| formula | case | method | remark | layer-projected weight of the conduction band minimum (CBM) on layer 2 from the bottom [%] | layer-projected weight of the conduction band minimum (CBM) on layer 3 from the bottom [%] |
|---|---|---|---|---|---|
| vertical heterostructure of MoS₂, WS₂ and MoS₂ monolayers stacked AbA CaC AbA from the bottom up | sites lettered from the bottom, anions in capitals, strained to a common lattice | rev-vdW-DF2 with spin-orbit coupling | not checked against measurements | 43 | 29 |